DFT results

| compound | space group | case | theory | average DOS within approximately ±0.2 eV of the Fermi level [states/eV per atom] | strain energy per atom [meV atom⁻¹] | average in-plane normal stress (+ tensile, − compressive) [GPa] |
|---|---|---|---|---|---|---|
| Ca-Zr-Ir compound CaZr$_2$Ir$_2$ | I4/mmm, no. 139 | biaxially strained by +3% in the (001) plane | HSE06 hybrid DFT | 0.623 | 19.57 | 4.517 |